{"compound": "NaAlSe2", "space_group": "I4/mcm", "system": "anion: Se", "method": "r²SCAN+rVV10", "energy of hydrolysis to H2Se [eV per H₂O]": -1.01}
{"compound": "ZrSe2", "space_group": "P-3c1", "system": "anion: Se", "method": "optB86b-vdW", "energy of hydrolysis to H2Se [eV per H₂O]": -0.56}